Task: estimate the DFT-HSE06 result for a (10-10) slab of Pd3Ta (about 14 Å thick ({10-10} on the underlying hexagonal axes), with Pt for the outermost Pd).
Answer: electronic density of states near the Fermi level (within about 0.2 eV) 0.429 states/eV per atom

Task: estimate the DFT-HSE06 result for the (010) surface of Y3Co2Sn3 (space group C2/m) (10.8 Å film).
Answer: electronic density of states near the Fermi level (within about 0.2 eV) 0.578 states/eV per atom

Task: estimate the DFT-r2SCAN result for the (100) facet of AuPd (space group Pmma) (9.3 Å film).
Answer: electronic density of states near the Fermi level (within about 0.2 eV) 0.735 states/eV per atom

Task: estimate the DFT-HSE06 result for the (11-20) facet of AgPdZr (space group P63/mmc) (9.4 Å film).
Answer: electronic density of states near the Fermi level (within about 0.2 eV) 0.743 states/eV per atom

Task: estimate the DFT-r2SCAN result for a (110) film of Y8RuCu2 (about 10 Å thick (on the ordered crystal's own axes), with Lu for the outermost Y).
Answer: electronic density of states near the Fermi level (within about 0.2 eV) 0.829 states/eV per atom, spin polarisation near the Fermi level -3.52 % and highest spin moment of any atom 0.244 μ_B

Task: estimate the DFT-PBEsol result for the (100) surface of ZrWCoSi2 (space group I-4m2) (5.6 Å film).
Answer: electronic density of states near the Fermi level (within about 0.2 eV) 0.816 states/eV per atom, spin polarisation near the Fermi level 1.79 % and highest spin moment of any atom 0.265 μ_B

Task: estimate the HISS result for the (0001) surface of Ca2Pd6Si (space group R-3m) (5.0 Å film).
Answer: electronic density of states near the Fermi level (within about 0.2 eV) 0.209 states/eV per atom

Task: estimate the DFT-PBEsol result for the (110) facet of Heusler GaNi2Zr (space group Fm-3m) (4.3 Å film).
Answer: electronic density of states near the Fermi level (within about 0.2 eV) 0.991 states/eV per atom